First-principles data

Compound & Case & Method & Shortest bond from adsorbate S to surface Pt [Å] \\
\hline
bare Pt(111) surface with adsorbed ethanethiol & not dissociated, surface concentration 0.94E14 cm-2 & rev-vdW-DF2 & 2.30 \\